Compound; Symmetry; Case; Functional; Average DOS within approximately ±0.2 eV of the Fermi level [states/eV per atom]
Y3ScCu4; Im-3m; (001)-plane biaxial strain: +3%, cell clamped out of plane; DFT (PBEsol); 0.690